| Compound | Space group | System | Method | Remark | Result |
|---|---|---|---|---|---|
| amorphous InGaZnO4 of low density (5.24 g/cm³) | - | O atom (bonded to 2 In and 1 Ga; to 2 In, 1 Ga and 1 Zn without the defect; 3.10 Å from the defect) at an O vacancy (charge +2; the missing O was bonded to 2 Ga and 1 Zn; nearest metals Zn at 1.7 Å, Ga at 2.6 Å, Ga at 2.8 Å, Ga at 3.6 Å and Ga at 3.7 Å) | r2SCAN | not checked against measurements; a learned potential made the glass; includes a lasting rearrangement of the glass; without the cell's charged background, about 0.2 eV higher per unit of positive charge; with the core hole its sign may differ | initial-state O 1s binding-energy shift (relative to its element's mean in the defect-free film) -0.19 eV; initial-state O 1s binding-energy shift (relative to the same atom without the defect) 0.03 eV |
| alpha-quartz SiO2 | - | N–Ga defect pair (N_O–Ga_Si), Q = 0, S = 1, ~C1 | DD-PBE0 on HSE06 geometries | such values missed their lab check; not corrected for spin contamination; values under 150 MHz may be the supercell's | zero-field splitting D (spin-spin part only) 53087 MHz; size of the zero-field splitting E (spin-spin part only) 81 MHz |
| amorphous In-Ga-Zn-O (In:Ga:Zn = 2:1:1) | - | In atom (bonded to 6 O; 3.12 Å from the defect) at interstitial H (charge +1; as a hydroxyl; nearest metals Ga at 2.3 Å, Zn at 2.5 Å, In at 2.7 Å, Ga at 2.7 Å and Zn at 2.8 Å) | r2SCAN | not checked against measurements; a learned potential made the glass; without the cell's charged background, about 0.2 eV higher per unit of positive charge; with the core hole its sign may differ | initial-state In 1s binding-energy shift (relative to its element's mean in the defect-free film) -0.34 eV; initial-state In 1s binding-energy shift (relative to the same atom without the defect) 0.10 eV |
| hexafluorobutadiene adsorbed on bare β-Ga2O3(010) | - | molecular adsorption, coverage 0.73 nm⁻² | r2SCAN+rVV10 | the surface is metastable, as it has a lower form; at best metastable, as a reacted form is lower in r2SCAN+rVV10; a bond of the surface opens | deformation energy of the surface 4.49 eV; deformation energy of the adsorbate 7.01 eV; interaction energy of the deformed adsorbate and surface -14.50 eV; nonlocal dispersion term of the adsorption energy -0.61 eV |
| Rh on Pt's site in free-standing monolayer 1T-PtSe2 | - | - | r2SCAN+rVV10 | - | most stable charge with Fermi level in mid gap -1 e |
| amorphous In-Ga-O with In:Ga = 1:1 | - | In atom (bonded to 6 O; 3.68 Å from the defect) at interstitial H (charge -1; as H on metal; nearest metals Ga at 1.7 Å, Ga at 2.2 Å, In at 2.3 Å, In at 2.9 Å and Ga at 3.1 Å) | r2SCAN | such values missed their lab check, which had only other elements; a learned potential made the glass; usually not the lowest form at this charge; includes a lasting rearrangement of the glass | quadrupole coupling C_Q of ¹¹⁵In -226 MHz; field-gradient asymmetry η 0.27 |
| an adlayer of NO on Al/Co-terminated CoAl(110) | - | 0.91 nm² cell | rev-vdW-DF2 | lies above a mixture of thinner and denser layers in rev-vdW-DF2 | work function (11.0 per nm²) 5.56 eV; mean Bader charge per adsorbate (11.0 per nm²) -0.58 e; work function (16.5 per nm²) 6.42 eV; mean Bader charge per adsorbate (16.5 per nm²) -0.62 e |
| ZrF4 (β polymorph), (100) surface | - | reaction Zr(Me2amd)* + 3 F* → Zr vacancy + ZrF3(Me2amd)(g) (Me2amd = N,N'-dimethylacetamidinate) at a top Zr atom (originally bonded to 6 F), lateral cell area of 1.54 nm² | RPBE//r2SCAN+rVV10 | not checked against measurements | desorption energy of the etch product 0.44 eV |
| gas-phase dissociation GaCl3(NCMe)⁺ → GaCl2(NCMe) + Cl⁺ | - | NCMe: acetonitrile | ωB97M-V//ωB97X-D3(BJ) | not checked against measurements | dissociation energy at 0 K 7.52 eV |
| clean TiN(100) | - | reaction Ru(chd)(CO)3 → C9H7O3Ru* + H* (by C-H scission, on the surface's metal atoms; Ru(chd)(CO)3 = tricarbonyl(1,3-cyclohexadiene)ruthenium) at a full inhibitor layer of acetylacetone (enol) (bound by Hacac → C5H7O2* + ½ H2; 3.4 per nm²), less one molecule per cell,, 10 Pa gas pressure, 1.78 nm² cell | transition-state theory on r2SCAN+rVV10 | not checked against measurements; from a constrained structure, not a true saddle; its electronic state is in doubt; with estimated vibrations | Arrhenius activation energy of the reaction from the adsorbed state (250 °C) 1.76 eV; log10 of the prefactor of the reaction from the adsorbed state in s⁻¹ (250 °C) 12.3; log10 of the rate constant of the reaction from the adsorbed state in s⁻¹ (250 °C) -4.6 |
| fluorinated MgO(111), with 13.1 bridging F per nm² | - | surface F atom (bonded to 3 Mg; level with the surface's top heavy atom; one of 12 alike) | HSE06 ΔSCF on r2SCAN+rVV10 geometries | its lab check passed, but had no case like this | core-level F 1s binding energy (from the vacuum level, calibrated to one measured line) 692.09 eV |
| gaseous Au(PMe3) | - | name: (trimethylphosphine)gold | PBE0-D3(BJ)//ωB97X-D3(BJ) | not checked against measurements | vertical ionization energy 5.76 eV; adiabatic ionization energy 5.57 eV; adiabatic electron affinity (the anion is in loosely held pieces) 1.07 eV; anion vertical detachment energy (the anion is in loosely held pieces) 2.27 eV |
| fluorinated rutile SnO2(110), with 9.3 F per nm² | - | ligand transfer F* + AlCl(CH3)2 → CH3* + AlFCl(CH3), which hands CH3 to a top Sn atom (originally bonded to 5 O and 1 F), 1.29 nm² cell | r2SCAN+rVV10 | other bonds change too; sensitive to the slab's thickness | zero-point correction to the transition-state energy (relative to the separated reactants) 0.02 eV; zero-point correction to the reaction energy (from the separated reactants to the separated products) 0.03 eV |
| CsCl-type RuSi | Pm-3m | - | PBEsol + Boltzmann transport | the same calculation in r2SCAN missed its lab check | phonon-limited resistivity at 295 K 4.14 μΩ cm; phonon-limited resistivity at 373 K 5.44 μΩ cm; phonon-limited resistivity at 673 K 10.3 μΩ cm |
| (001)-oriented SrNbO3/P4mm-PbZr0.5Ti0.5O3/SrNbO3 heterostructure with SrO-terminated electrodes under short-circuit boundary conditions | - | 17 cation planes thick, ending in (Zr,Ti)O2, ordered alloy, cubic perovskite SrNbO3 strained to fit the film, abrupt single-domain model | r2SCAN+rVV10 | not checked against measurements | out-of-plane strain in the film's middle (relative to the bulk at the same in-plane lattice) -0.6 %; mean out-of-plane polar cation-anion offset in the bulk 0.42 Å |
| reaction PClBr2(g) → PClBr(g) + Br(g) | - | - | CCSD(T)//ωB97X-D3(BJ) | not checked against measurements | bond dissociation energy at 0 K 2.53 eV |